Simulation summary

a regular Ge-Ge bond with added H near the interface of nitrided GeO2 on Ge(001), 1.1 Å into the Ge from interface 2 | HSE06 (remark: one site in one model; its rebonding leaves an atom further out short of a bond; the passivant doesn't stay bonded at the defect; not checked against measurements) | detachment energy of hydrogen as a free atom, with the charge state staying at +1 3.77 eV
defect complex of Si_Al and H near the interface of amorphous Al2O3 on amorphous InGaZnO4, 0.9 Å into the amorphous Al2O3 from interface 1 | r²SCAN (remark: one site in one model; the passivant doesn't stay bonded at the defect; not checked against measurements) | dissociation energy for release of a free H atom, EF = E_VBM of a-InGaZnO4 4.69 eV | dissociation energy for release of a free H atom, EF at midgap of a-InGaZnO4 3.93 eV | hydrogen binding energy (positive when bound, relative to the free atom) for EF at the bottom of the conduction band of amorphous InGaZnO4 3.18 eV
C_O with an additional H near the a-SiO2/a-InGaZnO4 interface, model 2, 3.4 Å into the amorphous InGaZnO4 from interface 2 | HISS (remark: one site in one model; includes a wider rearrangement of the stack; an unsure charge correction; its depth differs with its charge; the passivant doesn't stay bonded at the defect; not checked against measurements) | dissociation energy for release of a free H atom, EF = E_VBM of a-InGaZnO4 5.95 eV | dissociation energy for release of a free H atom, EF at midgap of a-InGaZnO4 4.17 eV
V_Ga-H complex near the interface of Al2O3 on As-terminated In0.5Ga0.5As(001), 5.4 Å into the In0.5Ga0.5As from interface 1, the upper As-terminated (001) face of In0.5Ga0.5As against Al2O3 | HSE06 (remark: one site in one model; the defect moves or rebonds away from this site; includes a wider rearrangement of the stack; not checked against measurements) | detachment energy of hydrogen as a free atom, with the charge state staying at +2 2.42 eV | detachment energy of hydrogen as a free atom, with the charge state staying at +1 1.91 eV | detachment energy of hydrogen as a free atom, with the charge state staying at 0 2.63 eV | Eb vs. free H atom (EF = EV of In0.5Ga0.5As, positive when bound) 2.10 eV | binding energy with respect to free atomic hydrogen for a mid-gap Fermi level in In0.5Ga0.5As (positive means favourable) 2.05 eV
O on N's site with added H near the interface of Si3N4 on the polar faces of GaN, 1.4 Å into the GaN from interface 1, the Ga face, (0001), of GaN against Si3N4 | HISS (remark: one site in one model; not checked against measurements) | energy gain on capture of a neutral H atom from vacuum (Fermi level at the GaN conduction-band minimum, positive if exothermic) 2.68 eV
N on O's site with added H near the interface of amorphous Al2O3 on amorphous In3GaZn2O8, 6.9 Å into the amorphous In3GaZn2O8 from interface 1 | HISS (remark: one site in one model; includes a wider rearrangement of the stack; not checked against measurements) | detachment energy of hydrogen as a free atom, with the charge state staying at +3 3.31 eV | detachment energy of hydrogen as a free atom, with the charge state staying at +1 3.77 eV
Ga vacancy with added H near the interface of amorphous HfO2 on amorphous InGaZnO4, 1.0 Å into the amorphous InGaZnO4 from interface 1 | r²SCAN (remark: one site in one model; includes a wider rearrangement of the stack; an unsure charge correction; its depth differs with its charge; not checked against measurements) | dissociation energy for release of a free H atom, EF at midgap of a-InGaZnO4 4.43 eV
C on N's site with added H near the interface of Al2O3 on GaN(0001), 1.5 Å into the GaN from interface 1, the Ga face, (0001), of GaN against Al2O3 | HSE06 (remark: one site in one model; its depth differs with its charge; not checked against measurements) | detachment energy of hydrogen as a free atom, with the charge state staying at +1 3.89 eV | detachment energy of hydrogen as a free atom, with the charge state staying at 0 3.87 eV | binding energy with respect to free atomic hydrogen for a mid-gap Fermi level in GaN (positive means favourable) 3.03 eV | energy gain on capture of a neutral H atom from vacuum (Fermi level at the GaN conduction-band minimum, positive if exothermic) 1.42 eV